Simulation summary

* Al4PtRh3 in R-3m: TM volume 13.4 Å³ per atom